Crystal; Symmetry; System; Theory; Remark; Result
ZrPS; C2/m; -; DFT-LDA; -; DOS within ~0.4 eV of EF 0.196 states/eV per atom
Ni4Al; -; (001) film, about 7 Å thick, with Ga for the outermost Al; r2SCAN meta-GGA; doubtful: the cells may be in different spin or electronic states, so their differences needn't come from the stated change; magnetization M 0.4 Bohr magnetons per atom